{"compound": "bare Mo(110) surface", "system": "surface Mo atom (bonded to 10 Mo, and to Cl and Ta of the adsorbate; 0.1 Å above the adsorbate-free surface's top heavy atom; one of 2 alike) beside the adsorbed product of the step TaCl5 → TaCl4* + Cl*, coverage 0.89 × 10¹⁴ cm⁻²", "method": "r2SCAN on r2SCAN+rVV10 geometries", "remark": "the product may have lower forms", "Bader charge of Mo (ground state) [e]": 0.20, "Bader charge of Mo (with the core hole, counting its charge) [e]": -0.24, "range of the initial-state Mo 3d5/2 shifts over the like atoms (highest less lowest) [eV]": 0.05}
{"compound": "TiN", "space_group": "Fm-3m, #225", "system": "vacancy-assisted Mo migration, Ti-site substitutional–vacancy pair, vacancy also on the Ti site", "method": "r2SCAN", "Bader charge of Mo (at the transition state) [e]": 1.58, "magnetic moment of Mo (at the transition state) [μB]": 0.0, "relaxation volume (at the transition state) [Å³]": 4.5, "shortest Mo-N distance (at the transition state) [Å]": 1.89}
{"compound": "(-111)-oriented monoclinic HfO2 after surface hydroxylation (2.3 × 10¹⁴ terminal and 2.3 × 10¹⁴ bridging OH groups/cm²)", "system": "Mo atom (bonded to 2 O and 2 Cl, and to 2 O of the surface) of intact adsorbed MoO2Cl2, coverage 0.76 × 10¹⁴ cm⁻²", "method": "r2SCAN on r2SCAN+rVV10 geometries", "remark": "less sure, as electrons probably drifted into a level that the hole pulls down", "Bader charge of Mo (with the core hole, counting its charge) [e]": 2.27, "adsorbate's gain of Bader electrons with the core hole (which overstates the charge transfer)": 0.47}
{"compound": "extra Mo atom in organosilicate glass (SiCOH) with CH2 as a quarter of its bridges", "system": "charge state +2, averaged over the lowest-energy site in each cell", "method": "r2SCAN", "remark": "the glass is a bond-switching model", "Bader charge of Mo [e]": 1.47, "net spin moment [μB]": 4}
{"compound": "TiB2", "space_group": "P6/mmm", "system": "Mo migration by the vacancy mechanism, on Ti's site, paired with a vacancy of Ti", "method": "r2SCAN", "Bader charge of Mo (in the lowest state) [e]": 1.05, "magnetic moment of Mo (in the lowest state) [μB]": 0.0, "relaxation volume (in the lowest state) [Å³]": -2.2, "shortest Mo-B distance (in the lowest state) [Å]": 2.37, "shortest Mo-Ti distance (in the lowest state) [Å]": 3.01}
{"compound": "RuAl", "space_group": "Pm-3m, #221", "system": "molybdenum replacing ruthenium at the fault corresponding to the peak of the [001](110) GSFE curve", "method": "r2SCAN", "remark": "this method probably overstates the magnetism", "Bader charge of Mo (on the site nearest the fault plane) [e]": -0.45, "distance from Mo to its nearest atom (on the site nearest the fault plane) [Å]": 2.474, "Bader charge of Mo (far from the fault) [e]": -0.07, "distance from Mo to its nearest atom (far from the fault) [Å]": 2.604}
{"compound": "(010)-oriented monoclinic HfO2 between (110)-oriented molybdenum electrodes with an additional 5.6 oxygen atoms per square nanometre", "system": "Mo atom (bonded to 10 Mo at 2.58 to 3.21 Å and 2 Hf at 3.18 to 3.65 Å; 2.0 Å from the defect's centre; in the electrode's outer plane) at an O vacancy (1.9 Å into the monoclinic HfO2(010) from the electrode's outer plane) in a stack", "method": "r2SCAN", "remark": "one small model of the interface", "Bader charge of Mo (ground state) [e]": -0.25}
{"compound": "an extra Mo atom in amorphous Zn2SiO4", "system": "charge +1, mean over cells' lowest sites", "method": "r2SCAN", "remark": "a learned potential made the glass; an electronic state is unsure", "Bader charge of Mo [e]": 1.91, "net spin moment [μB]": 3}
{"compound": "WC", "space_group": "P-6m2, #187", "system": "vacancy-assisted Mo migration, W-site substitutional–vacancy pair, vacancy also on the W site", "method": "r2SCAN", "Bader charge of Mo (in the lowest state) [e]": 1.34, "magnetic moment of Mo (in the lowest state) [μB]": 0.0, "relaxation volume (in the lowest state) [Å³]": -2.3, "shortest Mo-C distance (in the lowest state) [Å]": 2.20}
{"compound": "bare Co(0001) surface", "system": "Mo atom (in Cl3Mo; bonded to 3 Cl, and to 2 Co of the surface) of the adsorbed product of the step MoCl4* → MoCl3* + Cl* (earlier: MoCl5 dissociates at its bond to Cl), coverage 1.19 × 10¹⁴ cm⁻²", "method": "r2SCAN on r2SCAN+rVV10 geometries", "remark": "the product may have lower forms", "Bader charge of Mo (ground state) [e]": 1.30, "Bader charge of Mo (with the core hole, counting its charge) [e]": 0.93, "local spin moment of Mo (ground state) [μB]": -1.60, "local spin moment of Mo (with the core hole) [μB]": -1.84, "adsorbate's gain of Bader electrons with the core hole (which overstates the charge transfer)": 1.24}
{"compound": "added Mo atom in organosilicate glass (SiCOH), methyl-to-silicon ratio 2:3", "system": "charge state 0, averaged over the lowest-energy site in each cell", "method": "r2SCAN", "remark": "the glass is a bond-switching model", "Bader charge of Mo [e]": 1.01, "net spin moment [μB]": 4}
{"compound": "Mo interstitial in a-Ga2O3", "system": "charge state 0, averaged over the lowest-energy site in each cell", "method": "r2SCAN", "remark": "a learned potential made the glass; charge or spin leaves the guest in some cells", "Bader charge of Mo [e]": 2.05, "net spin moment [μB]": 2}
{"compound": "dimer-reconstructed Si0.5Ge0.5(100) bearing OH on Si and H on Ge in all dimers, in an alternating left-right pattern along the row", "system": "Mo atom (in Cl2HMoO2; bonded to 2 O, H and 2 Cl, and to Ge of the surface) of reacted MoO2Cl2 (split into Cl2MoO (on Ge and H) and O (on Ge and Si)), coverage 0.82 × 10¹⁴ cm⁻²", "method": "r2SCAN on r2SCAN+rVV10 geometries", "remark": "one random arrangement of the alloy; other products may be lower", "Bader charge of Mo (ground state) [e]": 1.88}
{"compound": "interstitial Mo atom in phosphosilicate glass with P/Si ratio 1/8", "system": "charge: +1, configurational average over supercells", "method": "r2SCAN", "remark": "the glass is a bond-switching model", "Bader charge of Mo (at the start of migration) [e]": 1.64, "net spin moment (at the start of migration) [μB]": 3, "distance from Mo to its nearest atom (at the start of migration) [Å]": 1.91, "strain energy of the glass (at the start of migration) [eV]": 6.12}
{"compound": "Al", "space_group": "Fm-3m, #225", "system": "Al-site Mo at the (111) ISF", "method": "r2SCAN (VASP)", "Bader charge of Mo (on the site nearest the fault plane) [e]": -1.9, "shortest Mo-Al distance (on the site nearest the fault plane) [Å]": 2.775, "displacement of Mo off its site (on the site nearest the fault plane) [Å]": 0.05, "Bader charge of Mo (far from the fault) [e]": -2.0, "shortest Mo-Al distance (far from the fault) [Å]": 2.774, "displacement of Mo off its site (far from the fault) [Å]": 0.00}
{"compound": "Mo interstitial in a-TiSi", "system": "largest interstitial voids as initial sites, relaxed, arithmetic mean over sites", "method": "r2SCAN", "remark": "a learned potential made the glass", "Bader charge of Mo (at rest) [e]": -0.25, "Bader volume of Mo (at rest) [Å³]": 17.0, "magnetic moment of Mo (at rest) [μB]": 0.0, "distance from Mo to its nearest atom (at rest) [Å]": 2.39}
{"compound": "molybdenite (MoS2)", "space_group": "P6_3/mmc, #194", "system": "(P_S–N_S) defect complex, 2H polytype, at the measured lattice, charge 0, atom: Mo with 1 N at 2.00 Å, 4 S at 2.37 to 2.39 Å and 1 P at 2.42 Å, 2.0 Å from the defect", "method": "r2SCAN", "Bader charge of Mo (ground state) [e]": 1.33, "change in the Bader charge of Mo (from the perfect crystal) [e]": 0.07}
{"compound": "clean rutile TiO2(110)", "system": "Mo atom (in ClMoO2; bonded to 2 O and Cl, and to 3 O of the surface) of the adsorbed product of the step MoO2Cl2 → MoO2Cl* + Cl*, coverage 0.87 × 10¹⁴ cm⁻²", "method": "r2SCAN on r2SCAN+rVV10 geometries", "remark": "the product may have lower forms; less sure, as electrons probably drifted into a level that the hole pulls down", "Bader charge of Mo (with the core hole, counting its charge) [e]": 2.37, "adsorbate's gain of Bader electrons with the core hole (which overstates the charge transfer)": 0.66}
{"compound": "NH2/H-terminated Si(100)-(2×1) (one of each per dimer, all NH2 on the same side of the dimer row)", "system": "Mo atom (bonded to 2 O and 2 Cl, and to 2 N of the surface) of intact adsorbed MoO2Cl2, coverage 0.85 × 10¹⁴ cm⁻²", "method": "r2SCAN on r2SCAN+rVV10 geometries", "remark": "at best metastable, as a reacted form is lower", "Bader charge of Mo (ground state) [e]": 2.49}
{"compound": "single Mo atom on free-standing monolayer 1H-WS2 with a V_WS3 vacancy complex (one W and three neighbouring S, cut from the upper face)", "system": "adsorption site on approach from below", "method": "r2SCAN+rVV10", "Bader charge of Mo [e]": 0.86, "Hirshfeld moment of Mo [μB]": 0.00, "net spin moment [μB]": 0, "shortest Mo-S distance [Å]": 2.35, "shortest Mo-W distance [Å]": 2.98}
{"compound": "Mo interstitial in a-Si4O5N2", "system": "charge state +3, averaged over the lowest-energy site in each cell", "method": "r2SCAN", "remark": "a learned potential made the glass", "Bader charge of Mo [e]": 1.73, "net spin moment [μB]": 3}
{"compound": "metal-insulator-metal stack (amorphous SiO2, Mo(110) electrodes, O excess of 1.8 atoms/nm²)", "system": "Mo atom (bonded to 1 O at 2.31 Å, 10 Mo at 2.56 to 3.30 Å and 1 Si at 2.80 Å; 3.9 Å from the defect's centre; 0.3 Å outside the electrode's outer plane) at Cl on O's site (2.0 Å into the amorphous SiO2 from the electrode's outer plane) in a stack", "method": "r2SCAN", "remark": "one small model of the interface; the stack has a lower, rebuilt form; includes a wider rearrangement of the stack; atoms move off their sites", "Bader charge of Mo (ground state) [e]": 0.28}
{"compound": "clean, distorted cubic TaN(100) surface", "system": "Mo atom (bonded to 2 O and 2 Cl, and to N of the surface) of intact adsorbed MoO2Cl2, coverage 0.65 × 10¹⁴ cm⁻²", "method": "r2SCAN on r2SCAN+rVV10 geometries", "remark": "the thin slab distorts; the surface is metastable, as it has a lower form", "Bader charge of Mo (ground state) [e]": 1.47, "Bader charge of Mo (with the core hole, counting its charge) [e]": 1.12, "adsorbate's gain of Bader electrons with the core hole (which overstates the charge transfer)": 1.18}
{"compound": "Mo interstitial in a-Ni50Zr50", "system": "largest interstitial voids as initial sites, relaxed, arithmetic mean over sites", "method": "r2SCAN", "remark": "a learned potential made the glass", "Bader charge of Mo (at rest) [e]": -0.64, "Bader volume of Mo (at rest) [Å³]": 20.3, "magnetic moment of Mo (at rest) [μB]": 0.0, "distance from Mo to its nearest atom (at rest) [Å]": 2.46}